Computed values

ZrTi2N3 [P-3m1], +1.5% uniaxial strain along [0001]
functional: PBEsol
electronic density of states near the Fermi level (within about 0.2 eV): 0.362 states/eV per atom
E(ε) − E(0): 2.457 meV per atom
uniaxial stress (+ tensile, − compressive): 5.392 GPa

V2Mo2O11 [R-3m]
functional: LDA
remark: doubtful: it includes the strain energy of another functional's geometry
E_form: -2.19 eV/atom

InS [Fm-3m]
functional: PBEsol+SOC
electronic density of states near the Fermi level (within about 0.2 eV): 0.513 states/eV per atom
⟨vF⟩: 7.530 10⁵ m/s

Ti5CN4 [R-3m]
functional: PBEsol
mean atomic volume: 9.4 Å³/atom

FeMn3Zn4 [P4/mmm]
functional: PBEsol
mean atomic volume: 12.5 Å³/atom

Nb2AsP [Imm2], under biaxial strain of +2% in the (001) plane
functional: PBE
remark: doubtful
electronic density of states near the Fermi level (within about 0.2 eV): 0.184 states/eV per atom

GeSi2C3 [P3m1], cell parameters taken from SnSi2C3
functional: PBE
mean distance to the closest neighbouring atom: 1.980 Å
average distance from the Ge site to its 4 nearest neighbors: 2.044 Å

Lu2Pb2O7 [C2/m]
functional: PBE
E_form: -1.90 eV/atom